Calculated properties

Formula  Symmetry  Case  Method  Remark  ¹³⁹La Fermi contact hyperfine coupling [MHz]  Lanthanum-139 axial hyperfine parameter b (with A∥ = a + 2b) [MHz]
hexagonal La2O3  P-3m1  Cr on La's site, charge -1, spin 2, about C1 symmetry, nucleus: La with 7 O at 2.34 to 2.80 Å, 4.03 Å from the atom with the most spin  r2SCAN on HSE06 geometries  hardly checked against measurements for such a metal; the isotropic part lacks core polarization  1.95  0.26